Simulation summary

1. amorphous Ga-Zn oxide (Ga:Zn = 1:1), Ga atom (bonded to 4 O; 3.80 Å from the defect) at an O vacancy (charge 0; the missing O was bonded to 1 Ga and 3 Zn; nearest metals Ga at 1.6 Å, Zn at 1.8 Å, Zn at 2.5 Å, Zn at 2.7 Å and Ga at 3.6 Å): LAK on r²SCAN geometries (remark: such values missed their lab check; a learned potential made the glass) ⁷¹Ga quadrupole coupling constant (C_Q) 19.6 MHz
2. zincblende gallium phosphide, point defect $\mathrm{B_{Ga}}$, neutral: PBEsol (partly with r²SCAN force constants) + T-matrix and Boltzmann transport (remark: the same calculation in r2SCAN missed its lab check) lattice thermal conductivity κ$_{L}$ (300 K, 1e17 defects/cm³) 96.8 W/m-K, lattice thermal conductivity at 300 K for a defect concentration of 1 × 10¹⁸ cm⁻³ 95.9 W/m-K, lattice thermal conductivity (LTC) with 1 × 10^19 defects/cm^3 at T = 300 K 87.7 W/m-K, lattice thermal conductivity at 300 K for a defect concentration of 1 × 10²⁰ cm⁻³ 54.2 W/m-K, phonon thermal conductivity at 300 K and a defect density of 1 × 10²¹ cm⁻³ 21.1 W/m-K
3. CHCHCHCHC/RhAl(110) with mixed Al/Rh termination: rev-vdW-DF2 (remark: this method missed its lab check) energy of formation from CH$_{4}$(g) and H$_{2}$(g) 6.36 eV
4. nitrogen transfer to the surface (CHC(CH)N* → CHCCH* + N*) on Si-terminated CoSi$_{2}$(111) with an initial Si adatom density of 16.1 nm⁻², 1.12 nm² cell: optB88-vdW//rev-vdW-DF2 (remark: not checked against measurements; the surface itself rearranges; the products may have a lower form, or attract) reaction energy for separately adsorbed reactants and products -0.43 eV
5. diamond-cubic germanium, $\mathrm{P_{Ge}}$-$\mathrm{Ga_{Ge}}$ complex, at the measured lattice, charge 0, C3v symmetry, local vibrational mode: the 2nd highest of 2: DFT-r2SCAN proportion of the vibrational mode's kinetic energy localised on the phosphorus of the defect 0.77, fraction of the mode's kinetic energy on a Ga atom 2.42 Å from the defect's P atom 0.09, fraction of the mode's kinetic energy on a Ge atom 2.41 Å from the defect's P atom (largest fraction among 3 such atoms) 0.04, kinetic energy fraction of the mode localized on the 2nd largest contributor of the 3 Ge neighbors at 2.41 Å from the defect P 0.03, 3rd highest kinetic energy distribution (KED) fraction among the 3 germanium atoms 2.41 Å from the defect's phosphorus 0.03, vibration angle of the defect's P atom from a ⟨111⟩ direction 2 °
6. gaseous Ni(MeCp)2, name: bis(methylcyclopentadienyl)nickel: PBE0-D3(BJ)//ωB97X-D3(BJ) (remark: the singlet is spin-contaminated, so the true gap is probably about twice this) ΔE$_{elec}$(singlet − triplet) 0.41 eV
7. hydroxylated (101) surface of α-cristobalite SiO$_{2}$, 4.9 OH nm⁻², all single silanols, reaction O-Mg(C5H5)* + H2O + H2O → O-Mg(OH)* + CpH + H2O (co-reactant's ligand exchange; following O-H* + MgCp2 → O-Mg(C5H5)* + CpH; the grafted Mg is bonded to one O and one OH of the surface), 1.63 nm² cell: HSE06-D3(BJ)//r²SCAN+rVV10 (remark: r2SCAN+rVV10 missed its lab check on barriers) E$_{a}$ (relative to the adsorbed state) 1.24 eV, E$_{TS}$ relative to separated reactants -0.66 eV, reverse activation energy from the adsorbed products 0.94 eV, overall energy barrier including desorption (largest rise from any state to a later one) 1.87 eV
8. Pca21-phase ZrO$_{2}$ with germanium on 6.25% of its cation sites and charge-uncompensated vacancies on 1.56% of its O sites, stress-free, one quasi-random Zr30Ge2O63 cell, single domain, axis 1 the long one and 3 along the polarization as counted from fluorite: r²SCAN+rVV10 (remark: not checked against measurements) second-order elastic constant C44 78 GPa, second-order elastic constant C55 71 GPa, second-order elastic constant C66 106 GPa
9. amorphous 5:1:6 indium-gallium-zinc oxide, Zn atom (bonded to 4 O; 3.15 Å from the defect) at an O vacancy holding one H (charge -1; as H on metal; the missing O was bonded to 1 In, 1 Ga and 1 Zn; nearest metals In at 1.7 Å, In at 2.0 Å, In at 2.3 Å, Zn at 2.3 Å and Zn at 3.7 Å): DFT-r2SCAN (remark: not checked against measurements; a learned potential made the glass; the structure isn't a minimum in HSE06; metals trap two of the electrons, and in HSE06 such forms are almost never as stable as charge +1; without the cell's charged background, about 0.2 eV higher per unit of positive charge; with the core hole its sign may differ) Zn 1s binding energy shift in the initial-state approximation, relative to the Zn mean in the pristine film 0.42 eV, change in the atom's initial-state Zn 1s binding energy on introducing the defect -0.01 eV
10. amorphous In-Zn mixed oxide with a molar In-to-Zn ratio of 5:1, O atom (bonded to 3 In and 1 Zn; 2.66 Å from the defect) at an O vacancy holding two H (charge +2; as one H on metal and a hydroxyl; the missing O was bonded to 3 In; nearest metals In at 2.1 Å, In at 2.1 Å, In at 2.3 Å, In at 3.4 Å and In at 3.6 Å): DFT-r2SCAN (remark: such values missed their lab check; a learned potential made the glass; includes a lasting rearrangement of the glass) ¹⁷O C_Q 1.78 MHz, electric-field-gradient (EFG) asymmetry η 0.67
11. H-atom loss from the weakly bound gas-phase complex CH$_{3}$I⁻ to give CH$_{2}$I⁻: ωB97M-V//ωB97X-D3(BJ) (remark: not checked against measurements) energy change on dissociation at 0 K 3.89 eV
12. CCHCHCHC(C)CHC_ads on ruthenium (0001): RPBE//rev-vdW-DF2 (remark: the same calculation in rev-vdW-DF2 missed its lab check) energy of formation from CH$_{4}$(g) and H$_{2}$(g) 10.05 eV